First-principles data

formula & system & method & remark & most stable defect charge state at the valence-band edge of 4H-SiC [e] & stable charge state at the CBM of 4H-SiC [e] \\
\hline
an O vacancy near the interface of SiO2 on 4H-SiC(1-100) & 2.0 Å into the amorphous SiO2 from interface 1, at a site bonded to 2 Si & TASK & one site in one model; shallow levels aren't counted; a nearby site is lower; a lower state of another sort isn't counted; the carrier is trapped on other atoms nearby & 0.00 & -1 \\
near-interface O vacancy plus H at the 4H-SiC(0001)/Al$_{2}$O$_{3}$ interface & in a-Al$_{2}$O$_{3}$ 0.8 Å from interface 1, the Si-face 4H-SiC(0001)/a-Al$_{2}$O$_{3}$ interface & r2SCAN & one site in one model; shallow levels aren't counted; includes a wider rearrangement of the stack & 1 & -1 \\